Ca1 F2 (Fm-3m), Ag_i defect, in the lowest form on its migration path; PBEsol (remark: the supercell may bias an open shell's anisotropy; not checked against measurements); triply degenerate eigenvalue of the elastic dipole tensor (q = 0, > 0 for dilatation of the crystal): 13.2 eV
rock-salt TaC (Fm-3m), Nb_Ta defect; RPBE (remark: not checked against measurements); triply degenerate eigenvalue of the elastic dipole tensor (> 0 for dilatation of the crystal): 0.3 eV
Ge, Se_Ge defect, in its lowest form at each charge; HSE06; principal value of the isotropic elastic dipole tensor, P, for q = +1 and E_F = E_VBM (positive = expansive): 4.9 eV
As1 Ga1, S_As defect, in its lowest form at each charge; r2SCAN; principal value of the isotropic elastic dipole tensor, P, for q = +1 and E_F = E_VBM (positive = expansive): -0.8 eV
Ga1 P1, Ge_i defect, in the lowest form on its migration path; PBEsol (remark: a rival form or path lies close; not checked against measurements); principal value of the isotropic elastic dipole tensor, P, for q = +2 and E_F = E_VBM (positive = expansive): 13.3 eV